First-principles data

DFT-HSE06 predicts that Hg2Ba3P4 (space group C2/m, monoclinic) has a calculated band gap of 0.00 eV.

vdW-DF3-opt1 predicts that AlB2P2As (space group C2, monoclinic) has a calculated band gap of 0.60 eV.

DFT-HSE06 gives a (110)-oriented surface of GaIrTiMg (space group F-43m, cubic) (d_slab = 19.7 Å) a calculated band gap of 0.00 eV.

DFT (LDA) gives a sheet of PbGeI4 (space group C2/m) (1 layer) a calculated band gap of 2.17 eV.

r²SCAN+D3(BJ)-ATM gives a (001)-oriented surface of Cu4Ag (space group C2/m, monoclinic) (d_slab = 4.1 Å) a calculated band gap of 0.00 eV.

PBEsol+D3(BJ) gives Al3B2P4As (space group Cm) a calculated band gap of 0.47 eV.

DFT-HSE06 gives a slab cut parallel to the (110) plane of CrMo (ca. 10 Å thick, outermost chromium exchanged for tungsten) a calculated band gap of 0.00 eV.

DFT-HSE06 gives a slab cut parallel to the (110) plane of InCuRhZr (ca. 9 Å thick, outermost copper exchanged for gold) a calculated band gap of 0.00 eV.

DFT-PBEsol gives a (010)-oriented surface of In5Ag (space group Cmmm, orthorhombic) (d_slab = 13.1 Å) a calculated band gap of 0.00 eV.

DFT-HSE06 predicts that a (100)-oriented surface of Al2GaAuLa (space group Imm2, orthorhombic) (d_slab = 8.6 Å) has a calculated band gap of 0.00 eV.

DFT-HSE06 predicts that a (010)-oriented surface of EuF3 (space group Pnma, orthorhombic) (d_slab = 10.5 Å) has a calculated band gap of 4.73 eV.

r²SCAN+SOC predicts that Sn2Au (space group C2/c, monoclinic) has a calculated band gap of 0.00 eV. Measurements on Sn2Au (Pbca) find a band gap of 0 eV (a metal, no gap).